Simulation summary

Formula	System	Theory	Remark	Thermodynamic charge-state transition energy (+1/0) from the top of the germanium valence band [eV]	Trap level depth E_c − E_t for the +1/0 transition, relative to E_c of germanium [eV]	Thermodynamic transition level ε(+1/0) relative to the valence band maximum of amorphous GeO2 [eV]	(+1/0) charge transition level below the CBM of amorphous GeO2 [eV]
H interstitial close to the Ge(001)/GeO2 interface	0.1 Å into the Ge from interface 2, bonded to 1 O at charge +1, bonded to 1 O at charge -1	HSE06	one site in one model; one charge is only metastable; the H stays a proton, with its electrons on the stack's own atoms; this method missed its lab check	0.92	-0.26	4.09	1.10